Simulation summary

Compound	Case	Method	Remark	Quadrupolar coupling constant of ⁹¹Zr [MHz]
monoclinic zirconia	oxygen divacancy (v_O–v_O), charge +1, spin 1/2, on the O site with 4 Zr at a mean 2.21 Å and the O site with 3 Zr at a mean 2.09 Å, about C1 symmetry, nucleus: Zr with 7 O at 2.06 to 2.27 Å, 3.41 Å from the atom with the most spin	r2SCAN on HSE06 geometries	not checked against measurements	-28.2